- SnHfS2Se2 (Cm): HISS theoretical electronic band gap 0.83 eV
- AlNiMo (P-6m2): r²SCAN theoretical electronic band gap 0.00 eV
- Si2Se (Cmcm), at 2 GPa: HISS (remark: doubtful) theoretical electronic band gap 0.65 eV
- Sn3O2I2 (C2/m): HSE theoretical electronic band gap 1.47 eV
- Zn4CdSe4Te (Cm), on the lattice of MgZn4Se4Te: HSE theoretical electronic band gap 1.88 eV
- Cd2ZnMgTe4 (Cm): GGA-PBEsol theoretical electronic band gap 1.05 eV
- VTlCs2Se4 (I-42m), -0.75% uniaxial strain along [110]: r²SCANh theoretical electronic band gap 2.50 eV
- AgNiTi4 (Cmmm), on the lattice of Ti4PdAg: HISS+SOC theoretical electronic band gap 0.00 eV
- Pb4SSe2Te (P4/mmm), -1% biaxial strain in the (001) plane: HSE theoretical electronic band gap 0.47 eV
- AlPd2Mg (P4/mmm): HSE theoretical electronic band gap 0.00 eV
- Ta5VC3 (P3m1): r²SCAN theoretical electronic band gap 0.00 eV
- TiHf2Se4Te2 (P3m1), +2.25% shear strain between [11-20] and [0001]: r²SCAN+D3(BJ) theoretical electronic band gap 0.00 eV
- HfLaBa2O6 (C2/m): GGA-PBEsol theoretical electronic band gap 0.00 eV
- GeCu2O4 (Fddd), +2% biaxial strain in the (110) plane, other dimensions held: HSE theoretical electronic band gap 3.19 eV
- cubic CdO2 (Pa-3): HSE theoretical electronic band gap 3.06 eV
- In2Ga2TeSeS2 (Cm): HSE06+D3(BJ) theoretical electronic band gap 1.38 eV
- LaPt2Sn (R-3m): vdW-DF2 theoretical electronic band gap 0.00 eV
- ZnRhF6 (R-3), +2.4% biaxial strain in the (0001) plane: HSE theoretical electronic band gap 2.17 eV
- PbSn2Ca3Se6 (C2/m): optB86b-vdW (remark: doubtful: the gap is so narrow that the bands may be crossed or inverted) theoretical electronic band gap 0.09 eV
- CuRh3Al4 (Im-3m): HSE theoretical electronic band gap 0.00 eV
- VCsBr6 (C2/m), on the lattice of CsVCl6: GGA-PBEsol theoretical electronic band gap 0.00 eV
- beta-BeO: HISS theoretical electronic band gap 10.31 eV; vs experiment: BeO (P63mc): band gap 10.6 eV
- Li5PS (P4/mmm): SCAN (remark: doubtful: the cell isn't fully relaxed) theoretical electronic band gap 2.00 eV
- Al5PtTi (P4/mmm): mBEEF theoretical electronic band gap 0.00 eV
- elpasolite CuNaK2F6: r²SCAN theoretical electronic band gap 2.03 eV
- Li3H3P2 (Pm): r²SCAN+D4 (remark: doubtful) theoretical electronic band gap 2.13 eV
- BiNb2Cs3O9 (P-3m1): LAK theoretical electronic band gap 0.77 eV
- Ga3In2P4Sb (R3m): HSE theoretical electronic band gap 0.30 eV
- Zn2CdMgSe4 (R3m): r²SCAN theoretical electronic band gap 1.52 eV
- AlSc2Y2N5 (R-3m): GGA-PBEsol (remark: doubtful: the gap is so narrow that the bands may be crossed or inverted) theoretical electronic band gap 0.09 eV
- ordered In0.5Ga0.5F3 (R-3): HSE06@PBE theoretical electronic band gap 6.83 eV
- GeC (R3m): LAK theoretical electronic band gap 2.61 eV